Hf2ZrTiN4Br4 (Fmm2), nanosheet, 1 ML / MACE-MPA-0+D3(BJ) (machine-learned potential) / cleavage energy 0.2 J/m²
TiO2 (Pnma), (001) surface, 9.0 Å film / GGA-PBEsol / calculated band gap 2.6 eV; vs observed: bulk TiO2 (phase not stated): band gap = 3.2 eV
InGaSeTe, v_Se^0 center in a sheet, 36-atom host supercell / HSE06@PBE (remark: doubtful) / ionization energy 5.2 eV
Zn5S3Se2 (Cm), v_S^0 center (site 3 of 3), 30 atoms per supercell, pure elements as reference / GGA-PBEsol / formation energy 3.7 eV